{"compound": "β-Si₃N₄(0001) (NH₂: 6.0 nm⁻², NH: 6.0 nm⁻²)", "system": "band of the symmetric N-H stretch of weakly hydrogen-bonded NH2 bonded to Hf and Si (one mode per cell) at the reacting site before the step N-H* + N-HfCl3* → (N)2HfCl2* + HCl (earlier: HfCl4 binds at N-H and loses Cl as HCl), 1.5 nm² surface cell", "method": "rev-vdW-DF2", "remark": "not checked against measurements", "infrared intensity I_⊥ (per cell, field perpendicular to the surface plane) [km/mol]": 0.2}
{"compound": "hydroxylated α-Al2O3(0001), with 15.3 bridging OH per nm²", "system": "band of the wag of CH2 bonded to two C (one mode per cell) at the reacting site after the step Ru(chd)(CO)3 → Ru(chd)(CO)2* + CO (chd = 1,3-cyclohexadiene), 1.4 nm² cell", "method": "GGA-PBEsol", "remark": "not checked against measurements; the product may have lower forms", "infrared intensity I_⊥ (per cell, field perpendicular to the surface plane) [km/mol]": 0.2}
{"compound": "α-cristobalite SiO2(101) with 4.9 single silanols per nm²", "system": "band of the Hf-Cl stretch of Cl bonded to Hf (one mode per cell) at the reacting site after the step Zr-O-H* + HfCl4 → Zr-O-HfCl3* + HCl (earlier: ZrCl4 binds at O-H and loses Cl as HCl, then H2O replaces the grafted group's Cl with OH, releasing HCl (three times)), 1.6 nm² cell", "method": "rev-vdW-DF2", "remark": "not checked against measurements; the product may have lower forms; less sure, as it couples to atoms that were held", "infrared intensity I_⊥ (per cell, field perpendicular to the surface plane) [km/mol]": 0.0}
{"compound": "hydroxylated m-HfO₂(1̄11) with 2.3 terminal and 2.3 bridging OH groups per nm²", "system": "band of the O-H stretch of hydrogen-bonded OH bonded to two Hf (one mode per cell) at the reacting site after the step O-H* + RuCp2 → O-Ru(C5H5)* + CpH, 1.3 nm² surface cell", "method": "r2SCAN+rVV10", "remark": "not checked against measurements; the product may have lower forms", "infrared intensity I_⊥ (per cell, field perpendicular to the surface plane) [km/mol]": 20}
{"compound": "H-passivated Si₀.₅Ge₀.₅(100)-2×1 surface with one H atom per dimer atom", "system": "band of the torsion of CH3 bonded to C (mixed with the motion of the slab's own bonds; one mode per cell) at the reacting site after the step Si-H* + Hf(NEtMe)4 → Si-Hf(NEtMe)3* + HNEtMe, 1.2 nm² surface cell", "method": "rev-vdW-DF2", "remark": "not checked against measurements; one random arrangement of the alloy; the product may have lower forms; less sure, as it couples to atoms that were held", "infrared intensity I_⊥ (per cell, field perpendicular to the surface plane) [km/mol]": 0.1}
{"compound": "H-covered Si(001)-2×1", "system": "band of the bend of SiH bonded to two Si and Sn (mixed with the bend of SiH bonded to three Si; the higher in wavenumber of 2 such; one mode per cell) at the reacting site before the step H* + H* → H2(g) (at neighbouring atoms of two dimers in one row (Si-H and Sn-H)), 2.4 nm² cell", "method": "rev-vdW-DF2", "remark": "not checked against measurements", "infrared intensity I_⊥ (per cell, field perpendicular to the surface plane) [km/mol]": 0.0}
{"compound": "2×1-reconstructed (100) face of germanium with one hydrogen atom chemisorbed on every dimer atom", "system": "band of the symmetric C-H stretch of CH3 bonded to C (one mode per cell) at the reacting site after the step Ge-H* + Hf(NEtMe)4 → Ge-NEtMe* + HfH(NEtMe)3, 1.3 nm² surface cell", "method": "rev-vdW-DF2", "remark": "not checked against measurements; the product may have lower forms", "infrared intensity I_⊥ (per cell, field perpendicular to the surface plane) [km/mol]": 1.2}
{"compound": "amorphous InGaZnO₄ surface model (OH coverage = 6.9 nm⁻²)", "system": "band of the bend of OH bonded to Ga and In (the 5th highest in wavenumber of 5 such; one mode per cell) at the reacting site after the step O-SiH2(NEt2)* + H2O → O-SiH2(OH)* + HNEt2 (earlier: SiH2(NEt2)2 binds at O-H and loses NEt2 as HNEt2), 1.2 nm² surface cell", "method": "GGA-PBEsol", "remark": "not checked against measurements; one small patch, and a learned potential made the glass; the product may have lower forms", "infrared intensity I_⊥ (per cell, field perpendicular to the surface plane) [km/mol]": 16}
{"compound": "Ir(111) (clean)", "system": "band of the antisymmetric N-C stretch of CH3 bonded to N (mixed with the rock of CH3 bonded to N; the higher in wavenumber of 2 such; one mode per cell) at the reacting site before the step NMe2* + H* → HNMe2 (earlier: HNMe2 dissociates at a bond to H), 1.0 nm² surface cell", "method": "GGA-PBEsol", "remark": "not checked against measurements", "infrared intensity I_⊥ (per cell, field perpendicular to the surface plane) [km/mol]": 0.0}
{"compound": "(1̄11) facet of monoclinic ZrO₂ hydroxylated to 4.5 bridging OH sites per nm²", "system": "band of the Zr-O stretch of O bonded to Hf and Zr (mixed with the antisymmetric Zr-O stretch of O bonded to Hf and three Zr; the lower in wavenumber of 2 such; one mode per cell) at the reacting site after the step O-H* + O-HfCl3* → (O)2HfCl2* + HCl (earlier: HfCl4 binds at O-H and loses Cl as HCl), 1.3 nm² surface cell", "method": "r2SCAN+rVV10", "remark": "not checked against measurements; the product may have lower forms; less sure, as it couples to atoms that were held", "infrared intensity I_⊥ (per cell, field perpendicular to the surface plane) [km/mol]": 8.1}
{"compound": "Cu(110) (clean)", "system": "band of the Mo-O stretch of O bonded to two Cu and Mo (one mode per cell) at the reacting site after the step MoO2Cl2 → MoO2Cl* + Cl*, 1.1 nm² surface cell", "method": "rev-vdW-DF2", "remark": "not checked against measurements; the product may have lower forms", "infrared intensity I_⊥ (per cell, field perpendicular to the surface plane) [km/mol]": 1.4}
{"compound": "Al(111) (clean)", "system": "band of the rock of CH3 bonded to C (4 modes per cell) at the reacting site after the step Ru(dmbd)(CO)3 → Ru(dmbd)(CO)2* + CO* (dmbd = 2,3-dimethylbutadiene), 1.1 nm² surface cell", "method": "rev-vdW-DF2", "remark": "not checked against measurements; the product may have lower forms", "infrared intensity I_⊥ (per cell, field perpendicular to the surface plane) [km/mol]": 6.0}
{"compound": "Rh(111) (clean)", "system": "band of the N-H stretch of NH bonded to N and two Rh (one mode per cell) at the reacting site after the step N2H4 → NHNH2* + H* (N2H4 dissociates at a bond to H), 1.0 nm² surface cell", "method": "rev-vdW-DF2", "remark": "not checked against measurements; the product may have lower forms", "infrared intensity I_⊥ (per cell, field perpendicular to the surface plane) [km/mol]": 3.3}
{"compound": "Mo(110) (clean)", "system": "band of the umbrella of CH3 bonded to three Mo (mixed with the antisymmetric deformation of CH3 bonded to three Mo; one mode per cell) at the reacting site before the step Me* → CH2* + H* (earlier: Me is adsorbed alone), 1.1 nm² surface cell", "method": "GGA-PBEsol", "remark": "not checked against measurements", "infrared intensity I_⊥ (per cell, field perpendicular to the surface plane) [km/mol]": 6.1}
{"compound": "Ru(0001) (clean)", "system": "band of the Ru-O stretch of O bonded to Mo and Ru (mixed with the Mo-Cl stretch of Cl bonded to Mo; the higher in wavenumber of 2 such; one mode per cell) at the reacting site after the step MoO2Cl2 → MoO2Cl* + Cl*, 1.0 nm² surface cell", "method": "rev-vdW-DF2", "remark": "not checked against measurements; the product may have lower forms", "infrared intensity I_⊥ (per cell, field perpendicular to the surface plane) [km/mol]": 22}
{"compound": "W(110) (clean)", "system": "band of the C-C stretch of CH bonded to two C and W (mixed with the bend of CH bonded to two C and three W; the lower in wavenumber of 2 such; 2 modes per cell) at the reacting site after the step RuCp2 → Ru(C5H5)* + C5H5*, 1.1 nm² surface cell", "method": "r2SCAN+rVV10", "remark": "not checked against measurements; the product may have lower forms", "infrared intensity I_⊥ (per cell, field perpendicular to the surface plane) [km/mol]": 2.5}